RPA@r2SCAN gives HfTaZr (I4mm) (remark: doubtful: it includes the strain energy of another functional's geometry) an energy relative to the P3m1 phase of 25.97 meV/atom.
r2SCAN+D3(BJ) gives C₁₄H₂₄Pb₂ (C2/m) (remark: doubtful) a harmonic mean of the directional hole effective masses of 3.274 m_e.